[r2SCAN] HfPtPd₂ in P4/mmm, no. 123: density of states within about 0.2 eV of the Fermi level = 0.153 states/eV per atom, mean Fermi velocity = 3.944 10⁵ m/s, shear modulus (Hill average) = 100.4 GPa, Young's modulus (Hill average) = 261.1 GPa, elastic constant C11 = 320.6 GPa, elastic constant C12 = 181.1 GPa
[HISS] CaLa₂Ga in P4mm, no. 99: density of states within about 0.2 eV of the Fermi level = 0.590 states/eV per atom, mean Fermi velocity = 2.925 10⁵ m/s
[HSE06] Mg₃PtCu₂ in P4/mmm, no. 123: density of states within about 0.2 eV of the Fermi level = 0.277 states/eV per atom
[PBEsol] W₅Mo₄ in I4/mmm, no. 139, -1% biaxial strain in the (100) plane: density of states within about 0.2 eV of the Fermi level = 0.518 states/eV per atom, energy relative to the unstrained cell = 5.852 meV/atom, mean in-plane stress, positive in tension = -6.071 GPa
[HISS+SOC] TiZnBi in I4/mmm: density of states within about 0.2 eV of the Fermi level = 0.416 states/eV per atom
[r2SCAN] Ti₂RhC in P6₃/mmc, no. 194: density of states within about 0.2 eV of the Fermi level = 0.468 states/eV per atom
[LDA] MgTiIrPt in I-4m2: density of states within about 0.2 eV of the Fermi level = 0.307 states/eV per atom, mean Fermi velocity = 6.067 10⁵ m/s
[HSE06] V₂GeN in P6₃/mmc, no. 194: density of states within about 0.2 eV of the Fermi level = 0.635 states/eV per atom, shear modulus (Hill average) = 81.59 GPa, Young's modulus (Hill average) = 215.0 GPa, elastic constant C11 = 268.1 GPa, elastic constant C12 = 157.4 GPa, elastic constant C13 = 153.3 GPa
[r2SCAN+D3(BJ)] BePbSb2 in I-42d, +1% biaxial strain in the (100) plane: density of states within about 0.2 eV of the Fermi level = 0.101 states/eV per atom, energy relative to the unstrained cell = 1.285 meV/atom, mean in-plane stress, positive in tension = 0.719 GPa
[r2SCAN+D3(BJ)-ATM+SOC] Bi2Te3-type indium(III) telluride: density of states within about 0.2 eV of the Fermi level = 0.253 states/eV per atom
[PBEsol] ZrAg3 in P63/mmc: density of states within about 0.2 eV of the Fermi level = 0.838 states/eV per atom, shear modulus (Hill average) = 18.47 GPa, Young's modulus (Hill average) = 52.76 GPa, elastic constant C11 = 137.7 GPa, elastic constant C12 = 132.3 GPa, elastic constant C13 = 86.85 GPa
[HSE06] TiPt2Ge3 in Pm, on the lattice of HfPt2Ge3: density of states within about 0.2 eV of the Fermi level = 0.438 states/eV per atom
[BEEF-vdW] Ru₅Pt in P-62m, no. 189: density of states within about 0.2 eV of the Fermi level = 0.964 states/eV per atom, Drude plasma energy (mean over directions) = 4.847 eV, Drude plasma energy (in the basal plane) = 4.023 eV, Drude plasma energy (along c) = 6.174 eV, resistivity times mean free path, ρλ (mean over directions) = 9.356 10⁻¹⁶ Ω m², resistivity times mean free path, ρλ (in the basal plane) = 13.20 10⁻¹⁶ Ω m²
[HSE06] Mg₆Pd₂Zn in P-3m1, no. 164: density of states within about 0.2 eV of the Fermi level = 0.255 states/eV per atom
[HISS] LaRuRh in Imma, no. 74: density of states within about 0.2 eV of the Fermi level = 0.462 states/eV per atom
[rSCAN] TiP-type zirconium monoarsenide in P6₃/mmc, no. 194, +5.4% shear strain between [11-20] and [0001]: density of states within about 0.2 eV of the Fermi level = 0.321 states/eV per atom, energy relative to the unstrained cell = 21.33 meV/atom, shear stress = 6.170 GPa
[PBEsol] LuTiGe₄ in Amm2, no. 38 (remark: doubtful: it relaxed to a cell whose proportions differ from the given one's by over 8%): density of states within about 0.2 eV of the Fermi level = 0.335 states/eV per atom, shear modulus (Hill average) = 68.81 GPa, Young's modulus (Hill average) = 167.5 GPa, Poisson's ratio (Hill average) = 0.217, longitudinal speed of sound in a polycrystal = 4.832 km/s, transverse speed of sound in a polycrystal = 2.905 km/s
[HSE06] W4ZnGeC2 in P-6m2: density of states within about 0.2 eV of the Fermi level = 0.328 states/eV per atom
[LDA] AuZn in Pm-3m, no. 221, on the lattice of AuCu: density of states within about 0.2 eV of the Fermi level = 0.224 states/eV per atom, mean Fermi velocity = 15.40 10⁵ m/s
[HSE12s] LuHfZr2 in Cmmm, on the lattice of ScHfZr2: density of states within about 0.2 eV of the Fermi level = 1.140 states/eV per atom, mean Fermi velocity = 4.145 10⁵ m/s
[SOGGA11] SrW₂Si₂C in P4/mmm, no. 123: density of states within about 0.2 eV of the Fermi level = 0.428 states/eV per atom, shear modulus (Hill average) = 100.7 GPa, Young's modulus (Hill average) = 242.6 GPa, elastic constant C11 = 362.7 GPa, elastic constant C12 = 85.52 GPa, elastic constant C13 = 54.47 GPa
[r2SCAN] TiNbRh₂Pt₂Zn₂ in C222, no. 21: density of states within about 0.2 eV of the Fermi level = 0.347 states/eV per atom
[PBEsol] Ta₃C₂ in R-3m, no. 166: density of states within about 0.2 eV of the Fermi level = 0.291 states/eV per atom, Drude plasma energy (mean over directions) = 5.129 eV, Drude plasma energy (in the basal plane) = 4.404 eV, Drude plasma energy (along c) = 6.335 eV, resistivity times mean free path, ρλ (mean over directions) = 13.25 10⁻¹⁶ Ω m², resistivity times mean free path, ρλ (in the basal plane) = 17.07 10⁻¹⁶ Ω m²
[vdW-DF-C09] TiNbRuAl₅ in P4/mmm, no. 123: density of states within about 0.2 eV of the Fermi level = 0.685 states/eV per atom